Within PBEsol ΔSCF on r²SCAN geometries, the complex formed by aluminum at a substitutional site and nitrogen at a substitutional site in Ge (at the measured lattice, charge 0, atom: Al with 1 N at 2.01 Å and 3 Ge at 2.51 to 2.52 Å, part of the defect) (remark: such values missed their lab check, which had only other elements; one k-point can split like atoms by about 0.3 eV; less sure, as charge may have moved towards the hole) is found to have a core-level Al 2p binding-energy shift (relative to Al on Ge's site at charge -1) of 1.08 eV.
Within one-shot HSE06 on r²SCAN+rVV10 orbitals and geometries, a free-standing ZrO2 slab (parent phase: tetragonal P42/nmc, orientation: (110), cation layers: 6) (symmetry-constrained bare slab at +3% biaxial strain, indexed to a 3.6 × 3.6 × 5.2 Å cell) (remark: not checked against measurements; keeps its phase only while its symmetry is held) is found to have a surface energy (mean of both faces, relative to the equally strained crystal) of 1.99 J/m2 and an energy relative to the bulk monoclinic (P21/c) phase without strain of 753.2 meV per cation.
An O atom (bonded to 3 In and 1 Ga; 2.59 Å from the defect) at interstitial H (charge -1; as H on metal; nearest metals In at 1.9 Å, Ga at 2.4 Å, In at 2.6 Å, Ga at 2.9 Å and In at 3.0 Å) in amorphous In-Ga oxide (In:Ga = 2:1) was studied in LAK on r²SCAN geometries (remark: such values missed their lab check; a learned potential made the glass; usually not the lowest form at this charge), where its quadrupole coupling C_Q of ¹⁷O equals -3.43 MHz.
gaseous AlH3(py) (name: trihydrido(pyridine)aluminium) was studied in binary-encounter-Bethe (BEB) theory on Hartree-Fock orbitals with an ωB97M-V threshold (remark: not checked against measurements), where its peak total electron-impact ionization cross section equals 15.7 Å² and its electron energy at the peak of the ionization cross section equals 70 eV.